{"compound": "SnSiO4", "space_group": "Pc", "method": "HSE06@PBE", "calculated bandgap energy [eV]": 5.01}